Within GGA-PBEsol, a neutral As self-interstitial in orthorhombic Ga8AsSb7 (Amm2) (cell size N_atoms = 32) (remark: doubtful) is found to have a total spin moment per cell of 0.333 μB and a largest single-site spin moment (m_max) of 0.093 μB.
Within HSE, a (10-10) slab of hexagonal Zr6GeBi2 (P-62m) (6.6 Å slab) (remark: doubtful: the average over energy may be far from the value at the Fermi level itself, and can even change the other way) is found to have an electronic density of states near the Fermi level (within about 0.2 eV) of 0.557 states/eV per atom.